Calculated properties

At the MACE-MPA-0 (machine-learned potential) level, HfTi₄MoSi₄ in P4/m shows a mean atomic volume of 15 A^3/atom.